First-principles data

At the LDA level, rhombohedral ScMnFe3Co [R3m, no. 160] (remark: doubtful: it includes the strain energy of another functional's geometry) shows an E_mix (ref. ScMnFe4 and ScMnCo4, both F-43m) of -20.77 meV per atom.